Q: What does r2SCAN+rVV10 give for orthorhombic LiUNpSe4 (Imma)?
A: The field gradient Vzz (Li) is -0.01 ×10²¹ V/m².

Task: estimate the r²SCAN result for Mg4RuIrSi2 (P-6m2).
Answer: field gradient Vzz (Ir) -3.34 ×10²¹ V/m², field gradient's asymmetry (Ir) 0.00, quadrupole coupling size (Ir) 65.9 MHz and highest NQR line (Ir) 33.0 MHz

Q: What does r²SCAN give for tetragonal Mg5Pd4Au (P4/mmm)?
A: The field gradient Vzz (Au) is 2.25 ×10²¹ V/m², the field gradient's asymmetry (Au) is 0.00, the quadrupole coupling size (Au) is 29.7 MHz and the highest NQR line (Au) is 14.8 MHz.

Q: What does r²SCAN give for hexagonal LaMn2Ir3 (P6/mmm)?
A: The field gradient Vzz (Ir) is -19.3 ×10²¹ V/m², the field gradient's asymmetry (Ir) is 0.34, the quadrupole coupling size (Ir) is 380 MHz and the highest NQR line (Ir) is 194 MHz.